Task: estimate the r²SCAN+rVV10 result for the 8-cation-layer rutile (P42/mnm) GeO2(110) slab in vacuum (clean slab) (remark: not checked against measurements).
Answer: effective coordination number in cation layer 1 (counted from the surface, mean of both faces) 5.3, effective coordination number in cation layer 2 (counted from the surface, mean of both faces) 6.0, effective coordination number in cation layer 3 (counted from the surface, mean of both faces) 6.0 and effective coordination number in cation layer 4 (counted from the surface, mean of both faces) 6.0

Task: estimate the r²SCAN+rVV10 result for an isolated ZnO(0001) slab of 10 cation planes built from the P6_3mc wurtzite phase (2×2, +1 O²⁻ on the positive face and −1 O²⁻ on the negative face, per 36 Å² cell) (remark: not checked against measurements; the relaxation didn't fully converge).
Answer: effective coordination number in cation layer 1 (counted from the polarization's positive face) 3.7, effective coordination number in cation layer 2 (counted from the polarization's positive face) 4.0, effective coordination number in cation layer 3 (counted from the polarization's positive face) 4.0, effective coordination number in cation layer 4 (counted from the polarization's positive face) 4.0, effective coordination number in cation layer 5 (counted from the polarization's positive face) 4.0 and effective coordination number in cation layer 6 (counted from the polarization's positive face) 4.0